We ran vdW-DF2 on (CH3)3SiCl adsorbed on bare Ir(111) (coverage 0.98 per nm², reacted: split into SiC3H9 (on Ir) and Cl (on Ir), 1 Si-Cl bond opened) (remark: the same calculation in r2SCAN+rVV10 missed its lab check; other products may be lower) and found that its reactive adsorption energy from the gas (negative if exothermic) is -0.51 eV.
When XeF$_{2}$ adsorbed on the clean m-HfO$_{2}$($\bar{1}$11) surface (coverage 0.76 per nm², reacted: split into Xe (on Hf) and 2 × F (on Hf), 2 Xe-F bonds opened) is calculated with RPBE-D3//r2SCAN+rVV10 (remark: not checked against measurements; other products may be lower), the reactive adsorption energy from the gas (negative if exothermic) is -2.18 eV.
When NH$_{2}$ on a Ge(100)-(2×1) slab whose dimer atoms each carry one H (coverage 0.78 per nm², reacted: NH3 (with H from the surface, unbound)) is calculated with ωB97M-V//r2SCAN+rVV10 (remark: not checked against measurements; other products may be lower), the reactive adsorption energy from the gas (negative if exothermic) is -1.95 eV.
We ran r2SCAN+rVV10 on atomic Cl adsorbed on GaN(0001), with H on three in four of the top Ga atoms (coverage 0.95 per nm², reacted: on 1 Ga, H2 came loose from the slab, and in the surface 2 Ga-H bonds opened and 1 H-H bond formed) (remark: not checked against measurements; the slab has an unscreened polarization field; other products may be lower) and found that its reactive adsorption energy from the gas (negative if exothermic) is -2.51 eV.
We ran HSE06-D3//r2SCAN+rVV10 on trisilylamine adsorbed on bare Si(100), with buckled dimers (p(2×2)) (coverage 0.85 per nm², reacted: split into Si3NH8 (on Si) and H (on Si), 1 Si-H bond opened) (remark: the same calculation in r2SCAN+rVV10 missed its lab check; other products may be lower) and found that its reactive adsorption energy from the gas (negative if exothermic) is -2.98 eV.
We ran RPBE-D3//r2SCAN+rVV10 on HBr adsorbed at the hydroxylated (001) surface of anatase TiO$_{2}$, with a terminal OH density of 4.7 nm⁻² (coverage 0.78 per nm², reacted: split into Br (unbound) and H (on O), 1 Br-H bond opened) (remark: not checked against measurements; the real surface's reconstruction is left out; other products may be lower) and found that its reactive adsorption energy from the gas (negative if exothermic) is -0.53 eV.
We ran rev-vdW-DF2//r2SCAN+rVV10 on HNEtMe adsorbed on amorphous SiO2 with 4.1 OH per nm² (coverage 0.69 per nm², reacted: C3H10N (with H from the surface, unbound)) (remark: the same calculation in r2SCAN+rVV10 missed its lab check; one small patch, and a learned potential made the glass; the surface is metastable, as it has a lower form; other products may be lower) and found that its reactive adsorption energy from the gas (negative if exothermic) is -1.18 eV.
We ran RPBE-D3//r2SCAN+rVV10 on SiH2I2 adsorbed on hydroxylated hexagonal La2O3(0001), with 10.0 OH per nm² (coverage 0.83 per nm², reacted: split into SiH2I (on O) and I (on La), 1 I-Si bond opened) (remark: not checked against measurements; one of several forms of this termination; the surface is metastable, as it has a lower form; other products may be lower) and found that its reactive adsorption energy from the gas (negative if exothermic) is -2.86 eV.